First-principles data

Br2 Cl1 H1 K4 (P2/m), neutral Br monovacancy (site 2 of 2), 32-site supercell, all Δμ = 0 relative to the elemental phases by GGA-PBEsol → formation energy 4.15 eV
Ag1 Au1 In3 Pt1 Y3 (P3), neutral antisite In on the Y sublattice, 27-site supercell, all Δμ = 0 relative to the elemental phases by GGA-PBEsol → formation energy 1.98 eV
Ca3AuAl3Ge2 (P31m), neutral Ge-on-Al antisite, 27-atom cell, from the pure elements by GGA-PBEsol → formation energy 0.46 eV
Ba2ZnGa4Ge3 (P-4m2), neutral Zn-on-Ga antisite (site 3 of 3), 30-atom cell, from the pure elements by GGA-PBEsol → formation energy 0.16 eV